Simulation summary

RPBE on rescaled r2SCAN geometries gives He at a vacancy trap on the Al sublattice of NbAl3 (niobium trialuminide) in I4/mmm, no. 139 (lowest-energy Al site) (remark: not checked against measurements) a log₁₀(N_vac/N_host) for a trapped He fraction of 0.5 at T = 100 °C of -31.3, a log₁₀(N_vac/N_host) for a trapped He fraction of 0.5 at T = 400 °C of -17.7 and a log₁₀(N_vac/N_host) for a trapped He fraction of 0.5 at T = 800 °C of -11.5.

PBEsol on rescaled r2SCAN geometries predicts that He at a vacancy trap on the Zr sublattice of ZrN (zirconium nitride) in Fm-3m, no. 225 (remark: not checked against measurements) has a log₁₀(N_vac/N_host) for a trapped He fraction of 0.5 at T = 100 °C of -46.0, a log₁₀(N_vac/N_host) for a trapped He fraction of 0.5 at T = 400 °C of -25.7 and a log₁₀(N_vac/N_host) for a trapped He fraction of 0.5 at T = 800 °C of -16.3.

PBEsol on rescaled r2SCAN geometries gives He at a vacancy trap on the Ru sublattice of RuSi (ruthenium monosilicide) in Pm-3m, no. 221 (remark: not checked against measurements) a log₁₀(N_vac/N_host) for a trapped He fraction of 0.5 at T = 100 °C of -58.4, a log₁₀(N_vac/N_host) for a trapped He fraction of 0.5 at T = 400 °C of -32.1 and a log₁₀(N_vac/N_host) for a trapped He fraction of 0.5 at T = 800 °C of -19.9.

r2SCAN gives He at a vacancy trap on the Ni sublattice of Ni3Al (trinickel aluminide) in Pm-3m, no. 221 (remark: not checked against measurements; run without spin, though r2SCAN would give the crystal moments) a log₁₀(N_vac/N_host) for a trapped He fraction of 0.5 at T = 100 °C of -30.4, a log₁₀(N_vac/N_host) for a trapped He fraction of 0.5 at T = 400 °C of -16.8 and a log₁₀(N_vac/N_host) for a trapped He fraction of 0.5 at T = 800 °C of -10.5.

r2SCAN gives He at a vacancy trap on the Al sublattice of Ti2AlC in P6_3/mmc, no. 194 (remark: not checked against measurements) a log₁₀(N_vac/N_host) for a trapped He fraction of 0.5 at T = 100 °C of -25.4, a log₁₀(N_vac/N_host) for a trapped He fraction of 0.5 at T = 400 °C of -14.4 and a log₁₀(N_vac/N_host) for a trapped He fraction of 0.5 at T = 800 °C of -9.4.

r2SCAN predicts that He at a vacancy trap on the Mo sublattice of Mo3Si (trimolybdenum silicide) in Pm-3n, no. 223 (remark: not checked against measurements) has a log₁₀(N_vac/N_host) for a trapped He fraction of 0.5 at T = 100 °C of -56.7, a log₁₀(N_vac/N_host) for a trapped He fraction of 0.5 at T = 400 °C of -31.4 and a log₁₀(N_vac/N_host) for a trapped He fraction of 0.5 at T = 800 °C of -19.7.